DFT results

Formula & System & Functional & Remark & Result \\
\hline
Sb_2 on F-terminated TiN(111), F filling every site of the next N layer & lowest form found, unreacted with the surface & r2SCAN+rVV10 & this method missed its lab check; rests on an intact structure that is metastable against reacting with the surface; an idealized termination & cluster binding energy per atom vs. separated adatoms on the surface (positive = bound) 1.40 eV; reaction energy for cluster(N) → cluster(N−1) + isolated adatom, all adsorbed 2.80 eV \\
Bi3 cluster adsorbed on clean RuAl(110) & lowest form found, unreacted with the surface & RPBE & the same calculation in r2SCAN+rVV10 missed its lab check & cluster binding energy per atom vs. separated adatoms on the surface (positive = bound) 0.03 eV; reaction energy for cluster(N) → cluster(N−1) + isolated adatom, all adsorbed 0.04 eV; E$_{bind}$ per atom, free-atom reference (positive = stable) 3.25 eV \\
supported Ru cluster (4 atoms) on clean TiO$_2$(110) in the rutile structure & lowest form found, unreacted with the surface & DFT-PBEsol & the same calculation in r2SCAN+rVV10 missed its lab check; the intact adatom is only metastable; depends on the slab's thickness & cluster binding energy per atom vs. separated adatoms on the surface (positive = bound) 1.51 eV; reaction energy for cluster(N) → cluster(N−1) + isolated adatom, all adsorbed 2.69 eV \\
Au cluster of 5 atoms on the Si(111) surface, each top Si site bearing a single CH$_3$ & lowest form found, unreacted with the surface & DFT-PBEsol & the same calculation in r2SCAN+rVV10 missed its lab check; may include a change of the surface itself; an atom lies within the surface; includes the cost of raising sunken adatoms to the surface; the intact adatom is only metastable; a larger cell may hold a lower, longer shape; rests on an intact structure that is metastable against reacting with the surface & cluster binding energy per atom vs. separated adatoms on the surface (positive = bound) 0.84 eV; reaction energy for cluster(N) → cluster(N−1) + isolated adatom, all adsorbed 0.99 eV \\
Ru_5/θ-TaN(0001):NH (1 ML, on the next N sites) & lowest form found, unreacted with the surface & DFT-PBEsol & the same calculation in r2SCAN+rVV10 missed its lab check; the intact adatom is only metastable; rests on an intact structure that is metastable against reacting with the surface; an idealized termination & cluster binding energy per atom vs. separated adatoms on the surface (positive = bound) 1.23 eV; reaction energy for cluster(N) → cluster(N−1) + isolated adatom, all adsorbed 2.61 eV \\
a 5-atom Fe cluster on bare CoSi2(111), ending in a Si-Co-Si trilayer & lowest form found, unreacted with the surface & RPBE & the same calculation in r2SCAN+rVV10 missed its lab check; the flat form isn't level & cluster binding energy per atom vs. separated adatoms on the surface (positive = bound) -0.70 eV; reaction energy for cluster(N) → cluster(N−1) + isolated adatom, all adsorbed -1.45 eV; formation energy per atom with respect to bulk metal 0.15 eV; E$_{bind}$ per atom, free-atom reference (positive = stable) 4.12 eV; fragmentation energy into adsorbed clusters of 3 and 2 atoms -0.28 eV \\
supported In_6 cluster on bare β-phase Mo$_2$N(001) & lowest form found, unreacted with the surface & r2SCAN+rVV10 & this method missed its lab check; a larger cell may hold a lower, longer shape; the slab's magnetism may be an artefact & cluster binding energy per atom vs. separated adatoms on the surface (positive = bound) 0.13 eV; reaction energy for cluster(N) → cluster(N−1) + isolated adatom, all adsorbed 0.03 eV; E$_{bind}$ per atom, free-atom reference (positive = stable) 3.27 eV; fragmentation energy into adsorbed clusters of 4 and 2 atoms 0.19 eV; fragmentation energy into adsorbed clusters of 3 and 3 atoms 0.00 eV \\
a 3-atom Sb cluster on Ru(0001), with a full layer of H in fcc hollows & lowest form found, unreacted with the surface & RPBE & the same calculation in r2SCAN+rVV10 missed its lab check; includes the adatoms' reaction with the surface's H & cluster binding energy per atom vs. separated adatoms on the surface (positive = bound) -0.07 eV; reaction energy for cluster(N) → cluster(N−1) + isolated adatom, all adsorbed -0.14 eV \\
Ag_6 cluster on α-cristobalite SiO$_2$(101) (2.4 OSiMe3/nm², 2.4 OH/nm²) & lowest form found, unreacted with the surface & r2SCAN+rVV10 & this method missed its lab check; an atom lies within the surface; may include a change of the surface itself; includes the cost of raising sunken adatoms to the surface & cluster binding energy per atom vs. separated adatoms on the surface (positive = bound) 1.37 eV \\
Fe2 cluster adsorbed on clean NiAl(110) & lowest form found, unreacted with the surface & r2SCAN+rVV10 & this method missed its lab check & cluster binding energy per atom vs. separated adatoms on the surface (positive = bound) 0.05 eV; reaction energy for cluster(N) → cluster(N−1) + isolated adatom, all adsorbed 0.10 eV; formation energy per atom with respect to bulk metal 1.28 eV; E$_{bind}$ per atom, free-atom reference (positive = stable) 3.60 eV \\
Bi4/Pt(111) & lowest form found, unreacted with the surface & r2SCAN+rVV10 & this method missed its lab check; the program warned about an electronic state & cluster binding energy per atom vs. separated adatoms on the surface (positive = bound) -0.36 eV; E$_{bind}$ per atom, free-atom reference (positive = stable) 4.26 eV; fragmentation energy into adsorbed clusters of 2 and 2 atoms -0.55 eV \\
4-atom Fe nanocluster on β-Si$_3$N$_4$(10$\bar{1}$0) whose surface holds 4.5 NH$_2$ and 4.5 NH per nm² & lowest form found, unreacted with the surface & HSE06+D3(BJ)//r2SCAN+rVV10 & the same calculation in r2SCAN+rVV10 missed its lab check; may include a change of the surface itself; an atom lies within the surface; rests on an intact structure that is metastable against reacting with the surface & cluster binding energy per atom vs. separated adatoms on the surface (positive = bound) 0.75 eV \\
monolayer WS$_2$ with an adsorbed Sn_4 cluster & lowest form found, unreacted with the surface & r2SCAN+rVV10 & this method missed its lab check; the flat form isn't level & cluster binding energy per atom vs. separated adatoms on the surface (positive = bound) 1.48 eV; reaction energy for cluster(N) → cluster(N−1) + isolated adatom, all adsorbed 2.36 eV; E$_{bind}$ per atom, free-atom reference (positive = stable) 2.49 eV; fragmentation energy into adsorbed clusters of 2 and 2 atoms 2.64 eV \\
Co2 cluster adsorbed on clean IrO$_2$(110) & lowest form found, unreacted with the surface & r2SCAN+rVV10 & this method missed its lab check; may include a change of the surface itself; the thin slab distorts & cluster binding energy per atom vs. separated adatoms on the surface (positive = bound) 0.31 eV; reaction energy for cluster(N) → cluster(N−1) + isolated adatom, all adsorbed 0.62 eV \\
Mg_4 on bare wz-ZnO(10$\bar{1}$0) & lowest form found, unreacted with the surface & HSE06+D3(BJ)//r2SCAN+rVV10 & the same calculation in r2SCAN+rVV10 missed its lab check; rests on an intact structure that is metastable against reacting with the surface; the flat form isn't level & cluster binding energy per atom vs. separated adatoms on the surface (positive = bound) -0.02 eV; E$_{bind}$ per atom, free-atom reference (positive = stable) 1.76 eV; fragmentation energy into adsorbed clusters of 2 and 2 atoms -0.14 eV \\
5-atom zinc cluster adsorbed on the hydrogen-passivated 4H-SiC(0001) surface (one H per outermost Si) & lowest form found, unreacted with the surface & DFT-PBEsol & the same calculation in r2SCAN+rVV10 missed its lab check; a larger cell may hold a lower, longer shape & cluster binding energy per atom vs. separated adatoms on the surface (positive = bound) 0.37 eV; reaction energy for cluster(N) → cluster(N−1) + isolated adatom, all adsorbed 0.35 eV; formation energy per atom with respect to bulk metal 1.17 eV; E$_{bind}$ per atom, free-atom reference (positive = stable) 0.42 eV; fragmentation energy into adsorbed clusters of 3 and 2 atoms 0.97 eV \\